Simulation summary

According to PBEsol, a (101)-oriented film of Cr-Al compound CrAl4 (about 12 Å thick ({215} on the underlying tetragonal axes), with Au for the outermost Al) (remark: doubtful) has a degree of spin polarisation around EF of -9.70 %.